Computed values

* SnCa3F2 (Cmcm), neutral V_F, calculated in a cell of 24 atoms: RS-DDH theoretical largest spacing between adjacent energy levels near the Fermi level 0.930 eV, theoretical E_LUMO − E_HOMO 0.930 eV, net spin magnetisation per cell 1 Bohr magnetons, largest local spin magnetic moment μ_spin 0.039 Bohr magnetons
* ScIBr (P21/m): r²SCAN theoretical band-gap energy 0.00 eV
* AgCuHgSnS4 (I-4), Bi substituting for Sn, 1 in 4: PBEsol ΔE_sub 1.17 eV
* La6GeP2Te3 (P-1), neutral Te_P, calculated in a cell of 36 atoms: PBEsol (remark: doubtful: the average over energy may be far from the value at the Fermi level itself, and can even change the other way) N(E) within ~0.4 eV of EF 0.397 states/eV per atom
* MnB (Cmcm), Lu_Mn, dopant: Lu, 25%: r²SCAN N(E) within ~0.4 eV of EF 0.437 states/eV per atom, electron spin polarization in an energy window around EF -14.93 %, net spin magnetisation per cell 7.969 Bohr magnetons, largest local spin magnetic moment μ_spin 3.097 Bohr magnetons
* CaPt2ZnSi (P4/nmm), neutral Si vacancy, 30-atom cell, from the pure elements: optB88-vdW (remark: doubtful: it includes the strain energy of another functional's geometry) E_f 1.65 eV
* Al3GaInAs5(010) slab (Cm), 6.1 Å slab: PBEsol electron affinity 4.96 eV
* ordered TiS0.5Te1.5 (Pm): r2SCAN+D3(BJ) volume per atom 25.5 Å3/atom